DFT results

At the PET-OMat-S (machine-learned potential) level, the (101) surface of Ti6CSb2 (space group Fm-3m) (9.6 Å film) shows a γ_surf of 1.3 J m⁻². According to MS0, a Zr4Ta2C5(110) slab (space group No. 12) (9.3 Å thick film) has a mean density of states in a window of roughly ±0.2 eV centred on EF of 0.481 states/eV per atom. At the GGA-PBEsol level, Cu5Co2PtNi6 (space group No. 8) shows a mean density of states in a window of roughly ±0.4 eV centred on EF of 1.157 states/eV per atom, a spin polarisation near the Fermi level of -51.85 % and a largest local spin magnetic moment μ_spin of 1.704 μ_B. At the PET-OMat-S (machine-learned potential) level, a Ba4IrCuZn2(11-20) slab (space group No. 187) (11.1 Å thick film) shows a γ_surf of 0.4 J m⁻². At the HSE level, an indium-for-lead substitution (InPb) in Rb2CdPb (space group No. 63) (1 out of 8) shows a total spin moment per cell of 1 μ_B. At the WC level, an YAgSn(10-10) slab (space group No. 186) (16.2 Å thick film) (remark: doubtful: it includes the strain energy of another functional's geometry) shows a γ_surf of 1.5 J m⁻². At the r²SCAN+rVV10+SOC level, a ZrAgAl(11-20) slab (space group No. 187) (9.0 Å thick film) shows a workfunction of 4.4 eV. According to BEEF-vdW, a (001) film of TiCo (about 8 Å thick, with Ir for the outermost Co) has a workfunction of 4.8 eV. At the r²SCAN+rVV10 level, Nb7WCo16 (space group No. 215) (remark: doubtful: it includes the strain energy of another functional's geometry) shows an excess enthalpy over a mechanical mixture of Fd-3m NbCo2 and Fd-3m WCo2 of 16.59 meV per atom. According to GGA-PBEsol, Sr2Ca2In2N (space group No. 141) has a mean atomic volume of 27 A^3/atom. At the HSE level, Au4InSnSb2 (space group No. 139) (remark: doubtful: it includes the strain energy of another functional's geometry) shows a formation energy per atom of 0.0 eV per atom. According to mBEEF, the (001) surface of Y2Al (space group Pnma) (14.1 Å film) has a mean density of states in a window of roughly ±0.2 eV centred on EF of 0.888 states/eV per atom. According to SOGGA, IrRh3 (space group No. 47) (remark: doubtful: it includes the strain energy of another functional's geometry) has a formation energy per atom of 0.0 eV per atom. At the r²SCAN level, Au7Ag5 (space group C2/m) shows a mean density of states in a window of roughly ±0.4 eV centred on EF of 0.252 states/eV per atom. At the HSE06+BSE level, CsKO8BrCl (space group R3m) shows a binding energy of the first direct exciton of 3.493 eV and an optical gap (lowest bright exciton) of 4.309 eV. At the HSE level, a tantalum-for-niobium substitution (TaNb) in Nb3S4 (space group No. 176) (1 out of 12) shows a mean density of states in a window of roughly ±0.4 eV centred on EF of 0.309 states/eV per atom. According to HSE, a sheet of FeNb2S6 (space group C2/m) (2 layers) (remark: doubtful: the cells may be in different spin or electronic states, so their differences needn't come from the stated change) has a workfunction of 5.7 eV. At the HSE level, a neutral missing tin atom (VSn) in Zr4NiSn (space group No. 124) (24-atom host supercell) shows a mean density of states in a window of roughly ±0.4 eV centred on EF of 0.853 states/eV per atom. At the LDA level, neutral copper on the germanium site (CuGe) in CuTiGe (space group No. 186) (36-site supercell, all Δμ = 0 relative to the elemental phases) (remark: doubtful: it includes the strain energy of another functional's geometry) shows a formation energy E_f of 1.2 eV. According to r²SCAN, Hf4ZrC2N3 (space group No. 107) has an a-axis lattice constant of 3.243 angstrom and a lattice constant c of 22.96 angstrom. According to HSEsol, a Fe4Pt3Ni(110) slab (space group No. 123) (5.6 Å thick film) has a mean density of states in a window of roughly ±0.2 eV centred on EF of 0.421 states/eV per atom, a spin polarisation near the Fermi level of -42.95 % and a largest local spin magnetic moment μ_spin of 3.618 μ_B. According to HSE, neutral potassium on the sodium site (KNa) in KNaS (space group No. 129) (24-atom host supercell) has a computed largest Eg near the Fermi energy of 3.602 eV and a computed energy gap between occupied and unoccupied states of 3.602 eV. At the r²SCAN level, a neutral missing cesium atom (VCs) (4-fold site) in Cs3OsO4 (space group No. 139) (32-atom host supercell) shows a mean density of states in a window of roughly ±0.4 eV centred on EF of 0.265 states/eV per atom, a spin polarisation near the Fermi level of 50.40 %, a total spin moment per cell of 2.995 μ_B and a largest local spin magnetic moment μ_spin of 0.402 μ_B. According to OFR2, neutral titanium on the palladium site (TiPd) in TiPdNi4 (space group No. 216) (24-atom host supercell) has a mean density of states in a window of roughly ±0.4 eV centred on EF of 0.940 states/eV per atom. According to r²SCAN, a gallium-for-antimony substitution (GaSb) in Au3Sb2 (space group No. 166) (1 out of 14) has a ΔE_sub of -0.2 eV. At the r²SCAN+SOC level, a Hf3NbCN2(100) slab (space group No. 107) (9.0 Å thick film) shows a mean density of states in a window of roughly ±0.2 eV centred on EF of 0.477 states/eV per atom. At the HSE03 level, an Y4CuZn2Ga(11-20) slab (space group No. 166) (7.4 Å thick film) shows a workfunction of 3.6 eV. At the LDA level, a rutile IrO2(101) slab (10.3 Å thick film) shows a mean density of states in a window of roughly ±0.2 eV centred on EF of 0.567 states/eV per atom. According to HSE, Re substituting for Mg in chalcopyrite MgSiP2 (space group I-42d) (25% Re) (remark: doubtful) has a total spin moment per cell of 0.974 μ_B and a largest local spin magnetic moment μ_spin of 0.577 μ_B. At the HSE level, a neutral As-on-In antisite in InGaAl4As6 (space group P3m1) (48-atom cell, from the pure elements) (remark: doubtful: it includes the strain energy of another functional's geometry) shows a formation energy E_f of 1.7 eV. At the GGA-PBEsol level, the (001) surface of MgZnS2 (space group Pnma) (20.6 Å film) shows a γ_surf of 0.5 J m⁻². According to HSE, double perovskite LiLa2MoO6 (remark: doubtful: the cell may not be fully relaxed) has a computed largest Eg near the Fermi energy of 2.170 eV and a computed energy gap between occupied and unoccupied states of 1.523 eV.